DFT results

Crystal; Symmetry; System; Theory; Remark; Result
Fe1 Mn3 Si4; R3; Au_Fe defect, substitution level 1/4; HISS; doubtful: the cell isn't fully relaxed; "electronic DOS in a window of about ±0.4 eV centered on the Fermi energy 0.279 states/eV per atom; degree of spin polarisation around E_F -17.51 %; total spin magnetic moment of the cell 41.47 Bohr magnetons; highest spin moment of any atom 3.584 Bohr magnetons"
O2 Sr1 Tl2; R3̄m; -; SevenNet-0+D3(BJ) (machine-learned potential); -; volume 21.2 Å³/atom
As3 Cd2 P1 Si2; C2; -; PET-MAD-S 1.6+D3(BJ) (machine-learned potential); -; "isotropic shear modulus μ (Hill approximation) 35.25 GPa; Hill-averaged Young's modulus 90.65 GPa; Voigt-Reuss-Hill Poisson ratio ν_VRH 0.286; polycrystalline longitudinal sound velocity 4.909 km/s; shear sound speed (polycrystalline) 2.689 km/s; Debye temperature from elastic constants 314.6 K"
L10 MnAl; -; W_Mn defect, substitution level 1/16; PBEsol; -; substitution energy E_sub 1.12 eV
Cu2 Ga2 S5 Zn1; Cm; -; r²SCAN; -; "lattice constant a 19.49 Å; b lattice parameter 3.746 Å; c-axis lattice parameter 5.354 Å; density ρ 4.348 g/cm3; nearest-neighbor distance averaged over all atoms 2.275 Å; angle between the a and c axes of the conventional cell 105.9 °"
Ag1 Cl6 Cr1 Tl2; C2/m; (010)-oriented surface, 6.9 Å thin film; PBEsol; -; "nearest-neighbor distance averaged over all atoms 2.513 Å; separation of the film's two opposite outermost atomic planes 6.573 Å; minimum interatomic distance 2.270 Å"
kesterite Cu₂ZnSnSe₄; -; Rh_Cu defect (site 2 of 2), substitution level 1/10; GAM; doubtful; substitution energy E_sub 1.30 eV
Hf1 S1 Se1; Cm; -; HSE06+D3; -; mean interlayer distance 6.208 Å
Mg1 N1 Zr6; P1̄; Va_Zr (q = 0) defect (14-fold site), vs. pure elements, 24 atoms/cell; PET-OMat-S (machine-learned potential); -; formation enthalpy 2.56 eV
TaRuRhGa; I-4m2; -; PBEsol; -; "C13 203.0 GPa; C33 365.3 GPa; C44 111.6 GPa; Voigt-Reuss-Hill Poisson ratio ν_VRH 0.324; polycrystalline longitudinal sound velocity 5.450 km/s; shear sound speed (polycrystalline) 2.784 km/s"
Co1 Cu3 Ni1; I4mm; (110)-oriented surface, 3.5 Å thin film; r²SCAN; -; "nearest-neighbor distance averaged over all atoms 2.414 Å; separation of the film's two opposite outermost atomic planes 1.734 Å; minimum interatomic distance 2.350 Å"
Cd2Zn2Te3S; Cm; -; PBEsol; -; "density ρ 5.597 g/cm3; nearest-neighbor distance averaged over all atoms 2.561 Å; lattice constant a 29.45 Å; b lattice parameter 4.310 Å; c-axis lattice parameter 7.443 Å; angle between the a and c axes of the conventional cell 104.5 °"
Ba4PtAg2; C2/m; (110) surface, 9.0 Å film; r2SCAN+D3(BJ)-ATM; -; surface energy per unit area 0.63 J/m²
I1 S2 Sb1 Sr1; P2₁/m; (110)-oriented surface, 16.8 Å thin film; PBEsol; -; electron affinity (EA) 4.04 eV
Cl2 F2 Tc1; Cmmm; Cl_Tc (q = 0) defect, 30-atom simulation cell; r2SCAN+rVV10; -; electronic DOS in a window of about ±0.4 eV centered on the Fermi energy 0.818 states/eV per atom
Cu1 Mg2 Y2; Ibam; (100)-oriented surface, 12.7 Å thin film; HSE12; -; electronic DOS in a window of about ±0.2 eV centered on the Fermi energy 0.640 states/eV per atom
Pb4 S3 Se2 Sn1; Imm2; (100)-oriented surface, 8.4 Å thin film; PBEsol; -; electron affinity (EA) 3.70 eV
ordered Ga₀.₂₅Al₀.₇₅As; P3m1; Al_As (q = 0) defect (site 4 of 4), vs. pure elements, 32 atoms/cell; r²SCAN; doubtful; formation enthalpy 3.81 eV
C3 Hf2 V1; I4/mmm; -; PBEsol; -; volume 11.2 Å³/atom
chalcopyrite AgAlS₂; -; Sn_Ag defect, substitution level 1/8; r²SCAN; doubtful: the moment doesn't fit the electron count, so bands are partly filled on this k-mesh; "total spin magnetic moment of the cell 0.704 Bohr magnetons; highest spin moment of any atom 0.190 Bohr magnetons"
Co1 Ge1 Ti1; Pnma; -; BEEF-vdW; -; calculated energy band gap 0.00 eV
Bi1 Cs3 K1 O12 Ta3; R3̄m; -; PBEsol; -; electronic DOS in a window of about ±0.4 eV centered on the Fermi energy 0.397 states/eV per atom
ordered Si₀.₅Ge₀.₅; R3; Sb_Ge defect (next to 2 Ge and 2 Si), substitution level 1/16; BLYP; doubtful: it includes the strain energy of another functional's geometry; substitution energy E_sub 0.56 eV
scheelite ZrGeO₄; -; Se_Ge defect, substitution level 1/4; M05; -; "calculated widest band gap in the vicinity of the Fermi level 5.140 eV; calculated highest occupied to lowest unoccupied eigenvalue gap 5.140 eV"
Nb2 Pd3; Fmmm; -; r²SCAN; -; volume 15.9 Å³/atom
Mg1 S2 Se1 Zn2; Imm2; (100)-oriented surface, 5.8 Å thin film; rev-vdW-DF2; doubtful: it includes the strain energy of another functional's geometry; surface energy per unit area 0.60 J/m²
Ba1 Ge4 Pd4; I4/m; (101)-oriented surface, 8.3 Å thin film; r²SCAN; -; "nearest-neighbor distance averaged over all atoms 2.559 Å; separation of the film's two opposite outermost atomic planes 6.917 Å; minimum interatomic distance 2.415 Å"
Ca1 Co1 Ge2 Pd1; I4̄m2; (100)-oriented surface, 8.1 Å thin film; r²SCAN; doubtful: it includes the strain energy of another functional's geometry; surface energy per unit area 1.34 J/m²
Co2 Ni5 Rh4; P1̄; -; PBEsol; doubtful; magnetic moment 0.69 μ_B/atom
Ge1 Ni1 Sc1; Pnma; (010)-oriented surface, 8.1 Å thin film; LDA; -; electronic DOS in a window of about ±0.2 eV centered on the Fermi energy 0.393 states/eV per atom
Bi1 Pd8 Pt2; C2/m; (100)-oriented surface, 20.7 Å thin film; optPBE-vdW; doubtful: it includes the strain energy of another functional's geometry; surface energy per unit area 1.93 J/m²
NbMo3WAl; Cm; -; PBEsol; -; volume 15.7 Å³/atom